derived from the RPA on the spins' coupling (on r2SCAN+U's orbitals) gives Cu2NiSiO5 (No. 12) a RPA energy of the ferromagnetic state relative to the most stable antiparallel order of 2 meV per magnetic atom. derived from the RPA on the spins' coupling (on r2SCAN+U's orbitals) gives Mg8Mn3O11 (R-3m) a RPA energy of the ferromagnetic state relative to the most stable antiparallel order of 45 meV per magnetic atom. derived from the RPA on the spins' coupling (on r2SCAN+U's orbitals) gives FeC2O4·2H2O (No. 15) (remark: too small to rank the orders) a RPA energy of the ferromagnetic state relative to the most stable antiparallel order of 3.5 meV per magnetic atom. derived from the RPA on the spins' coupling (on r2SCAN+U's orbitals) predicts that MnNbOF5·4H2O (No. 4) (remark: too small to rank the orders) has a RPA energy of the ferromagnetic state relative to the most stable antiparallel order of -0.2 meV per magnetic atom.